Compound	Space group	Case	Method	Ni binding energy (one added atom) [eV]	Change in cell volume induced by one extra nickel atom [Å³]	Change in total cell magnetisation on addition of one nickel atom [Bohr magnetons]
Hf₂NTi	Immm	Ni at an interstitial site (Niᵢ)	DFT-r2SCAN	-1.59	13.0	0.00
Ga₄₁Mo₈	R3̄	Ni at an interstitial site (Niᵢ)	DFT-r2SCAN	1.00	8.8	0.00